Calculated properties

Ga<sub>3</sub>Se<sub>4</sub> (gallium selenide) (R-3m) by r2SCAN (remark: doubtful: it includes the strain energy of another functional's geometry) -> formation enthalpy -0.53 eV atom⁻¹
Ga<sub>3</sub>AlBSb<sub>5</sub> (R3m) by HSE06 -> formation enthalpy -0.03 eV atom⁻¹
cubic dimagnesium germanide by MACE-MPA-0 (machine-learned potential) -> formation enthalpy -0.27 eV atom⁻¹; vs experiment: formation enthalpy = -115.2 kJ/mol (cubic, 298 K)
In<sub>7</sub>PBi<sub>4</sub>Sb<sub>2</sub> (R3m) by r2SCAN (remark: doubtful: it includes the strain energy of another functional's geometry) -> formation enthalpy -0.12 eV atom⁻¹
tin monocarbide (P3m1) by PET-OMat-S (machine-learned potential) -> formation enthalpy 0.74 eV atom⁻¹
Y<sub>3</sub>Au<sub>4</sub>As<sub>4</sub> (yttrium gold arsenide) (Immm) by PET-OMat-S (machine-learned potential) -> formation enthalpy -0.67 eV atom⁻¹
Zr<sub>2</sub>Ag<sub>2</sub>ZnF<sub>14</sub> (zirconium silver zinc fluoride) (C2/m) by mBEEF (remark: doubtful: it includes the strain energy of another functional's geometry) -> formation enthalpy -2.93 eV atom⁻¹
IrCu<sub>6</sub> intermetallic (R-3m) by LDA -> formation enthalpy 0.09 eV atom⁻¹